Computed values

DFT (r2SCAN) run on VFe₂Pt₃, (110)-oriented film, approximately 8 Å in thickness, {110}-oriented in the parent tetragonal frame, manganese in place of the outermost iron (remark: doubtful) finished: vacuum work function = 4.64 eV
hybrid DFT (HSE06) run on (11-20) Zr₄InSiC₂ surface [P-6m2], 8.3 Å thick finished: calculated E_gap = 0.00 eV